First-principles data

With r2SCAN+rVV10 with independent particles and HSE06's gap, at long wavelengths, we obtain for ZnAlAsS (R3m) (gap: HSE06, wavelength: 589, thickness: 500) an independent-particle refractive index in the long-wavelength limit of 2.559 and a static birefringence Δn (IPA) of 0.005.
With r2SCAN+U, we obtain for Zn3V2O8 (C2/m) a net spin moment of 0.00 μB/atom.
With r2SCAN+U, we obtain for SrCaCrP2O8 (P-1) a density of 3.73 g/cc and an energy above the lowest-energy combination of other phases of 34 meV atom⁻¹.
With r2SCAN+U, we obtain for Mn5Ni3Li4O16 (P2/m) (remark: the magnetic order is undecided) a highest magnetic moment on any atom of 2.64 μ_B, a volume magnetization μ0M of 0.65 T, an absolute value of the spin polarization at EF of 15 % and an energy gain of the FM state over the most stable alternative spin configuration of -10 meV per magnetic atom.
Calculations on the (120) surface of wolframite-type nickel(II) tungstate with DFT-r2SCAN yield a specific surface energy of 1.02 J m-2.
Calculations on CdCoP2O7 (C2) with DFT-HSE06 (remark: without scattering by spins) yield a lattice thermal conductivity along the a axis at 300 K from the Boltzmann transport equation with HSE06 of 1.86 W/mK, a lattice thermal conductivity along the b axis at 300 K from the Boltzmann transport equation with HSE06 of 1.72 W/mK, a lattice part of the thermal conductivity parallel to c at 300 K (Boltzmann transport theory, HSE06 hybrid DFT) of 1.68 W/mK, a mean phonon thermal conductivity κph at 300 K for isotopically pure material (Boltzmann transport, HSE06) of 1.78 W/mK and a κL along the highest-κL direction (BTE, HSE06, 300 K) of 1.93 W/mK.
With r2SCANh, we obtain for Zr4Sr3BaO12 (I4mm) a high-frequency dielectric constant ε∞ of 4.09, a min. optical phonon freq. (Γ point) of -60 1/cm and a wavenumber of the highest vibrational mode at the Brillouin zone center with TO–LO splitting of 796 1/cm.
With r2SCAN+rVV10, we obtain for CuAu-I AlInAs2 a κL along the highest-κ direction at 300 K (r2SCAN, BTE) of 27.00 W/mK.